Computed values

Within DFT-r2SCAN, CaRuO$_{4}$(010) surface in Pbcn, #60 is found to have a surface energy of 0.69 J/m2. Within DFT-r2SCAN, the (100) surface of Ti6Ni16Ge7 in Fm-3m (no spin) is found to have a surface energy of 2.17 J/m2. Within DFT-r2SCAN, ZrSi$_{2}$O$_{6}$(31-1) surface in C2/c, #15 is found to have a surface energy of 1.28 J/m2. Within DFT-r2SCAN, Nb$_{2}$FeB$_{2}$(211) surface in P4/mbm, #127 is found to have a surface energy of 3.20 J/m2. Within r2SCAN+D4, the (0001) surface of AsTe in P-3m1 is found to have a surface energy of 0.15 J/m2. Within DFT-r2SCAN, Zr$_{2}$Fe$_{3}$Ge(10-10) surface in P6$_{3}$/mmc, #194 is found to have a surface energy of 2.24 J/m2. Within DFT-r2SCAN, the (100) surface of ZnAl2O4 spinel in Fd-3m is found to have a surface energy of 1.71 J/m2. Within DFT-r2SCAN, AgSbS(100) surface in Pnma, #62 is found to have a surface energy of 0.27 J/m2. The (100) surface of perovskite KZnF3 in Pm-3m was studied in r2SCAN+rVV10, where its surface energy equals 0.65 J/m2. Within DFT-r2SCAN, the (312) surface of Ti6AuSn in Pm-3 is found to have a surface energy of 2.01 J/m2. double perovskite Ca$_{2}$ScTaO$_{6}$(11-1) surface was studied in DFT-PBEsol, where its surface energy equals 1.30 J/m2. Co$_{2}$Ga$_{2}$Ge(02-21) surface in P-3m1, #164 (nonmagnetic calculation) was studied in r2SCAN+rVV10, where its surface energy equals 1.81 J/m2. Within DFT-PBEsol, Nd$_{3}$B$_{2}$N$_{4}$(121) surface in Immm, #71 is found to have a surface energy of 1.26 J/m2. Within DFT-r2SCAN, Ba$_{2}$NiSi$_{3}$(21-30) surface in P-62m, #189 (nonmagnetic calculation) is found to have a surface energy of 0.78 J/m2. Ta$_{2}$NbB$_{2}$(221) surface in P4/mbm, #127 was studied in DFT-r2SCAN, where its surface energy equals 3.37 J/m2. Within DFT-r2SCAN, TiPtZn$_{2}$(110) surface in F-43m, #216 is found to have a surface energy of 1.66 J/m2. Within r2SCAN+rVV10, the (10-10) facet of caesium hexafluorouranate(V) (CsUF$_{6}$) in R-3, #148 is found to have a surface energy of 0.23 J/m2. The (100) facet of digallium pentatelluride (Ga$_{2}$Te$_{5}$) in I4/m, #87 was studied in DFT-r2SCAN, where its surface energy equals 0.20 J/m2. CaLaGe$_{3}$(131) surface in Cmcm, #63 was studied in DFT-r2SCAN, where its surface energy equals 0.68 J/m2. Within DFT-r2SCAN, Sn$_{3}$Se$_{4}$(120) surface in Pbam, #55 is found to have a surface energy of 0.12 J/m2. The (103) surface of YCoNi in Imma was studied in DFT-r2SCAN, where its surface energy equals 1.59 J/m2. Within DFT-r2SCAN, CaNiGe$_{2}$O$_{6}$(010) surface in C2/c, #15 is found to have a surface energy of 0.94 J/m2. LaPtSn(20-21) surface in P-62m, #189 was studied in r2SCAN+rVV10, where its surface energy equals 1.24 J/m2. Within DFT-PBEsol, SrAg$_{2}$Au(105) surface in I4/mmm, #139 (remark: perhaps lowered by a distortion) is found to have a surface energy of 0.41 J/m2.